{"formula": "Sc6HfIn", "sg": "No. 123", "xc": "DFT (r2SCAN)", "quadrupole coupling size (In) [MHz]": 122, "highest NQR line (In) [MHz]": 20.3}
{"formula": "Mg2Fe7O12", "sg": "No. 15", "xc": "hybrid DFT (HSE06)", "sizes of the largest moments within atomic spheres (Fe) [μB]": 4.01}
{"formula": "Ta2NbW3Mo6", "sg": "No. 71", "xc": "DFT (r2SCAN)", "plasma frequency [eV]": 7.05, "rms Fermi velocity [×10⁵ m/s]": 7.94, "resistivity times mean free path [×10⁻¹⁶ Ω m²]": 8.30, "lowest plasma frequency [eV]": 6.96, "highest plasma frequency [eV]": 7.16, "resistivity times mean free path along best axis [×10⁻¹⁶ Ω m²]": 8.12}
{"formula": "La2Mg2Ag9In", "sg": "C222", "xc": "DFT (r2SCAN)", "resistivity times mean free path along worst axis [×10⁻¹⁶ Ω m²]": 19.8}